Calculated properties

Formula  System  Method  Remark  Nuclear quadrupole coupling constant C_Q of ¹⁷O [MHz]
melt-quenched amorphous InGaZnO4 (quench rate 270 K/ps)  O atom (bonded to 3 In and 1 Zn at 1.98 to 2.41 Å), defect-free, quenched sample 6  LAK on r²SCAN geometries  such values missed their lab check; a learned potential made the glass  -2.24